Calculated properties

CaIrRuGe₂ (I4̄m2) was studied in PBEsol+DMFT, where its largest lasting moment of a d shell in the paramagnet equals 0.084 μB, its largest instantaneous moment of a d shell equals 1.425 μB and its mass enhancement of the quasiparticles equals 1.071. Within PBEsol+DMFT, RhZn₂Ga (P6₃/mmc) is found to have a largest lasting moment of a d shell in the paramagnet of 0.034 μB, a largest instantaneous moment of a d shell of 1.061 μB and a mass enhancement of the quasiparticles of 1.034. Within PBEsol+DMFT, FeCoSn4 (I422) is found to have a largest lasting moment of a d shell in the paramagnet of 1.374 μB, a largest instantaneous moment of a d shell of 2.102 μB and a mass enhancement of the quasiparticles of 2.624. Ru₂IrSi₃ (P4/mmm) was studied in PBEsol+DMFT, where its largest lasting moment of a d shell in the paramagnet equals 0.086 μB, its largest instantaneous moment of a d shell equals 1.406 μB and its mass enhancement of the quasiparticles equals 1.045. Within PBEsol+DMFT, VWIrNi (Pmmm) is found to have a largest lasting moment of a d shell in the paramagnet of 0.145 μB, a largest instantaneous moment of a d shell of 1.812 μB and a mass enhancement of the quasiparticles of 1.161. Within PBEsol+DMFT, CrPdFeNi₃ (R3m) (remark: not the ground state) is found to have a largest lasting moment of a d shell in the paramagnet of 4.136 μB and a largest instantaneous moment of a d shell of 4.258 μB. Within PBEsol+DMFT, NbAgCo₃Ni (R3m) (+1.5% biaxial strain in the (0001) plane, other dimensions held) is found to have a largest lasting moment of a d shell in the paramagnet of 0.554 μB, a largest instantaneous moment of a d shell of 1.780 μB and a mass enhancement of the quasiparticles of 1.899. Within PBEsol+DMFT, Sc5Co4Ni (P4/mmm) (+1.6% uniaxial strain along [100]) is found to have a largest lasting moment of a d shell in the paramagnet of 0.328 μB, a largest instantaneous moment of a d shell of 1.444 μB and a mass enhancement of the quasiparticles of 1.564. Within PBEsol+DMFT, Ti2In (P63/mmc) is found to have a largest lasting moment of a d shell in the paramagnet of 0.472 μB, a largest instantaneous moment of a d shell of 1.698 μB and a mass enhancement of the quasiparticles of 1.377. Within PBEsol+DMFT, Ti₂Se₃ (R3̄c) is found to have a largest lasting moment of a d shell in the paramagnet of 0.292 μB, a largest instantaneous moment of a d shell of 1.556 μB and a mass enhancement of the quasiparticles of 1.310. MgZrNi₂ (Fm3̄m) (+2.25% shear strain between [001] and [110]) was studied in PBEsol+DMFT, where its largest lasting moment of a d shell in the paramagnet equals 0.086 μB, its largest instantaneous moment of a d shell equals 0.994 μB and its mass enhancement of the quasiparticles equals 1.242. Within PBEsol+DMFT, MoVSe₄ (P6̄m2) (on the lattice of MoVS4) is found to have a largest lasting moment of a d shell in the paramagnet of 0.461 μB, a largest instantaneous moment of a d shell of 1.841 μB and a mass enhancement of the quasiparticles of 1.442. PdTe₂ (Pnnm) was studied in PBEsol+DMFT, where its largest lasting moment of a d shell in the paramagnet equals 0.037 μB, its largest instantaneous moment of a d shell equals 0.787 μB and its mass enhancement of the quasiparticles equals 1.034. Within PBEsol+DMFT, TiZn₂Ge (P4/mmm) is found to have a largest lasting moment of a d shell in the paramagnet of 0.149 μB, a largest instantaneous moment of a d shell of 1.698 μB and a mass enhancement of the quasiparticles of 1.157. La₂Pd₃Ge (R3̄m) was studied in PBEsol+DMFT, where its largest lasting moment of a d shell in the paramagnet equals 0.016 μB, its largest instantaneous moment of a d shell equals 0.755 μB and its mass enhancement of the quasiparticles equals 1.016. MnAu₇ (I4/mmm) (on the lattice of MnPt7) was studied in PBEsol+DMFT, where its largest lasting moment of a d shell in the paramagnet equals 3.727 μB and its largest instantaneous moment of a d shell equals 3.815 μB. NbIr₃ (Pm3̄m) (+2% uniaxial strain along [110]) was studied in PBEsol+DMFT, where its largest lasting moment of a d shell in the paramagnet equals 0.054 μB, its largest instantaneous moment of a d shell equals 1.691 μB and its mass enhancement of the quasiparticles equals 1.011. Within PBEsol+DMFT, AuPdSn (P4/nmm) (on the lattice of AuInSn) is found to have a largest lasting moment of a d shell in the paramagnet of 0.019 μB, a largest instantaneous moment of a d shell of 0.650 μB and a mass enhancement of the quasiparticles of 1.011. Within PBEsol+DMFT, epsilon-TiO (-0.8% biaxial strain in the (10-10) plane) is found to have a largest lasting moment of a d shell in the paramagnet of 0.029 μB, a largest instantaneous moment of a d shell of 1.477 μB and a mass enhancement of the quasiparticles of 1.209. Within PBEsol+DMFT, RhCuAl3 (I4mm) is found to have a largest lasting moment of a d shell in the paramagnet of 0.035 μB, a largest instantaneous moment of a d shell of 1.078 μB and a mass enhancement of the quasiparticles of 1.029. Mn₂CoPt₉ (P3̄m1) was studied in PBEsol+DMFT (remark: not the ground state), where its largest lasting moment of a d shell in the paramagnet equals 3.926 μB and its largest instantaneous moment of a d shell equals 4.038 μB. Within PBEsol+DMFT, CuAu-I-type MnPd (+1% uniaxial strain along [001]) is found to have a largest lasting moment of a d shell in the paramagnet of 3.965 μB and a largest instantaneous moment of a d shell of 4.048 μB. Within PBEsol+DMFT, FeGa (P6/mmm) is found to have a largest lasting moment of a d shell in the paramagnet of 1.478 μB, a largest instantaneous moment of a d shell of 2.167 μB and a mass enhancement of the quasiparticles of 3.865. Within PBEsol+DMFT, NbIrCuAl (F4̄3m) is found to have a largest lasting moment of a d shell in the paramagnet of 0.004 μB, a largest instantaneous moment of a d shell of 1.706 μB and a mass enhancement of the quasiparticles of 1.066.